Crystal & Symmetry & Case & Method & Remark & Result \\
\hline
monoclinic MgCdHgCuO4 & No. 8 & - & DFT-PBEsol & - & magnetization M 0.12 Bohr magnetons per atom \\
rhombohedral Hf3ZrMo6Cr2 intermetallic & No. 160 & - & MACE-MPA-0 (machine-learned potential) & - & min. optical phonon freq. at Γ (imag. as negative) 78.55 1/cm \\
tetragonal Ba2V2Se2OF2 & No. 139 & - & MACE-MPA-0 (machine-learned potential) & not the ground state & volume 20.4 Å3/atom \\
Cd3Hg2Zn3S8 & P3m1 & at 3 GPa & DFT (r2SCAN) & - & volume 22.3 Å3/atom \\
Bi2Se2IBr & Pm & +1.6% uniaxial strain along [001] & DFT (LDA) & - & E_strain 0.780 meV per atom; uniaxial stress σ (positive in tension) 0.512 GPa \\
monoclinic CoTe5 (cobalt telluride) & No. 10 & at p = 2 GPa & BEEF-vdW & - & volume 28.2 Å3/atom \\
tetragonal LuMo5 intermetallic & No. 123 & - & DFT-PBEsol & - & density ρ 10.95 g/cm³; average nearest-neighbor distance 2.728 Å; lattice parameter a 3.155 Å; cell length c 9.973 Å; mean distance between the lutetium site and the 12 closest atoms 3.023 Å \\
tetragonal MnCu8 intermetallic & No. 139 & with the lattice vectors of MnPt8 & rev-vdW-DF2 & - & magnetization M 0.47 Bohr magnetons per atom \\
rhombohedral InSbO3 & No. 160 & - & DFT-PBEsol & - & elastic stiffness c13 39.47 GPa; elastic stiffness c33 93.49 GPa; elastic stiffness c44 16.46 GPa; isotropic Poisson ratio (VRH) 0.360; longitudinal wave velocity of the polycrystalline aggregate 4.307 km s⁻¹; transverse sound velocity v_t of the polycrystalline aggregate 2.014 km s⁻¹ \\
MgTi2W & P4/mmm & - & optB88-vdW & - & electronic density of states near the Fermi level (within about 0.2 eV) 1.067 states/eV per atom; average Fermi velocity 2.573 10⁵ m/s \\
monoclinic CsRbPb2F6 (cesium rubidium lead fluoride) & No. 6 & - & DFT (r2SCAN) & doubtful & CBM effective mass 1.08 mₑ \\
monoclinic KNaTl2Cl4 (potassium sodium thallium chloride) & No. 10 & - & mBEEF & - & theoretical min. direct gap 4.095 eV \\
cubic Ba3AsBr3 & No. 221 & - & MS0 & - & CBM effective mass 0.43 mₑ \\
PtCu2Al & F-43m & - & BEEF-vdW & - & electronic density of states near the Fermi level (within about 0.2 eV) 0.324 states/eV per atom; average Fermi velocity 10.12 10⁵ m/s; ħω_p (directional average) 8.040 eV; ρ × λ (directional average) 7.809 10⁻¹⁶ Ω m² \\
monoclinic InCl2Br & No. 12 & - & HSE06+D3 & - & min. optical phonon freq. at Γ (imag. as negative) 54.69 1/cm \\
rhombohedral K3AgC4N4 & No. 161 & - & r2SCAN+D3(BJ)-ATM & - & volume 19.9 Å3/atom \\